* alpha-Ti, substitutional gold, 1 in 36: HSE06 substitution energy -0.52 eV
* AgNCO [P2_1/m, monoclinic], chlorine at the oxygen position, 1 in 8: HSE06+D3(BJ) (remark: doubtful: it includes the strain energy of another functional's geometry) substitution energy 0.89 eV
* V6Cr7 [R-3m], Zr substituting for V (15-fold site), 1 in 24: HSE06 substitution energy 0.65 eV
* rock-salt ScSe [Fm-3m, cubic], lithium at the scandium position, 1 in 16: r2SCAN+rVV10 substitution energy -0.36 eV
* Cu5Rh2 [P-1, triclinic], zinc at the copper position (next to 8 Cu and 4 Rh), 1 in 20: optPBE-vdW (remark: doubtful: it includes the strain energy of another functional's geometry) substitution energy -0.62 eV
* AlNi4U [F-43m, cubic], thallium at the aluminum position, 1 in 4: SevenNet-0 (machine-learned potential) substitution energy 1.37 eV
* SnTiZrS6 [P3m1, trigonal], tantalum at the titanium position, 1 in 4: r2SCAN+rVV10 substitution energy 0.89 eV
* KBrF4 [I4/mcm], Ba substituting for K, 1 in 4: r2SCAN+D4 substitution energy -2.77 eV
* VMnRuCo [F-43m], Cu substituting for Mn, 1 in 8: r²SCAN (remark: doubtful: the cells may be in different spin or electronic states, so their differences needn't come from the stated change) substitution energy 0.94 eV
* Ti2HfBa3O9 [P-3m1, trigonal], gallium at the titanium position, 1 in 6: SCAN+rVV10 (remark: doubtful: it includes the strain energy of another functional's geometry) substitution energy 6.36 eV
* In3Ca2 [Fdd2, orthorhombic], lead at the indium position (site 1 of 2), 1 in 18: PET-MAD-S 1.6 (machine-learned potential) substitution energy 0.04 eV
* InPt2ScSr [I-4m2, tetragonal], niobium at the scandium position, 1 in 5: PBEsol substitution energy 1.76 eV
* NiTi5Sb3 [P6_3/mcm, hexagonal], hafnium at the titanium position (8-fold site), 1 in 20: r2SCAN+SOC (remark: doubtful: it includes the strain energy of another functional's geometry) substitution energy 0.32 eV
* Fe5B2Si [I4/mcm], Mg substituting for Si, 1 in 4: HSE06 (remark: doubtful: it includes the strain energy of another functional's geometry) substitution energy 2.56 eV
* TiTe2 [P63mc], As substituting for Te (site 1 of 2), 1 in 16: r2SCAN+D3(BJ) substitution energy 0.75 eV
* W [Im-3m, cubic], substitutional zirconium, 1 in 32: OFR2 (remark: doubtful) substitution energy -0.09 eV
* TiMgF6 [Fm-3m, cubic], gold at the magnesium position, 1 in 8: r2SCAN+D3(BJ)-ATM substitution energy 9.31 eV
* Sn3Ge8Si3 [P1, triclinic], lead at the silicon position (next to 4 Ge), 1 in 6: SevenNet-0 (machine-learned potential) substitution energy 0.68 eV
* Ag2Gd [I4/mmm, tetragonal], yttrium at the gadolinium position, 1 in 9: r²SCAN substitution energy -0.25 eV
* RhNiAuIn [F-43m], Cd substituting for Au, 1 in 8: r²SCAN substitution energy -0.35 eV
* B1 CaO, bismuth at the calcium position, 1 in 16: PET-OMat-S (machine-learned potential) substitution energy 5.48 eV
* chalcopyrite CdSnAs2 [I-42d], Ga substituting for Cd, 1 in 8: r²SCAN (remark: doubtful) substitution energy 0.16 eV
* SnAu3P7 [P2_1/m, monoclinic], antimony at the tin position, 1 in 4: HSE06 substitution energy 1.12 eV
* SnV3O8 [P2, monoclinic], tantalum at the vanadium position (site 2 of 3), 1 in 6: HSE06 (remark: doubtful: it includes the strain energy of another functional's geometry) substitution energy -1.93 eV
* HMnOCl [Cmc21], Zn substituting for Mn, 1 in 8: r2SCAN+rVV10 (remark: doubtful: it includes the strain energy of another functional's geometry) substitution energy 0.87 eV
* CuBaSbSe3 [P-1, triclinic], cadmium at the antimony position, 1 in 6: PBEsol substitution energy -0.51 eV
* V2TaMoS8 [P-6m2], Sb substituting for S (site 4 of 4), 1 in 24: HSE06+D3(BJ) (remark: doubtful) substitution energy 2.46 eV
* CuPt7 [Fm-3m, cubic], palladium at the platinum position (next to 12 Pt), 1 in 28: PET-OMat-S (machine-learned potential) substitution energy -0.02 eV
* wolframite-type VInO4, antimony at the indium position, 1 in 4: r²SCAN substitution energy 1.64 eV
* Heusler GaRu2Mn [Fm-3m, cubic], lead at the gallium position, 1 in 8: SevenNet-l3i5 (machine-learned potential) (remark: not the ground state) substitution energy 1.96 eV
* AgCa2O6At [R3, rhombohedral], selenium at the astatine position, 1 in 4: PET-MAD-S 1.6 (machine-learned potential) substitution energy -1.31 eV
* cubic antiperovskite Ca3GeO, arsenic at the oxygen position, 1 in 7: LDA (remark: doubtful: it includes the strain energy of another functional's geometry) substitution energy 7.73 eV